First-principles data

HSE06 hybrid DFT predicts that La4Se3S [No. 221] (using the Y4Se3S cell parameters) has a calculated energy band gap of 0.00 eV.
HSE06 hybrid DFT predicts that Ta2AuAl [No. 139] has a calculated energy band gap of 0.00 eV.
HSE06 hybrid DFT gives Ag3Si2 [No. 166] (using the Cu3Si2 cell parameters) a calculated energy band gap of 0.00 eV.
GW (G₀W₀@r2SCAN) gives YSc2InN4 [No. 99] a calculated energy band gap of 1.39 eV.
HSE06@PBE predicts that NaSrCO3F [No. 187] has a calculated energy band gap of 5.32 eV.
HSE06 hybrid DFT gives LuAlSi [I41md] a calculated energy band gap of 0.00 eV.
HSE06 hybrid DFT gives NbNi2Sn [No. 225] a calculated energy band gap of 0.00 eV. Measurements on NbNi2Sn (Fm-3m) find a band gap of 0 eV (Heusler, a metal, no gap).
HISS gives Sn3Si7 [I-4m2] (at 1.5 GPa) (remark: doubtful) a calculated energy band gap of 0.22 eV.